formula  case  method  remark  result
substitutional B on the Ge site at the NiGe(212)/Ge(001) interface  1.55 × 10¹⁴ atoms per square centimeter  r2SCAN  the contact is strongly strained; an idealized interface; this method failed its lab check  ΔE (substituting for Ge in bulk NiGe, relative to the main interface site) 0.60 eV
Pm-3m LuMg(110) on P3121 Te(10-10)  -  r²SCAN+rVV10  this method failed a lab check: work of separation  work of separation W_sep 2.47 J m-2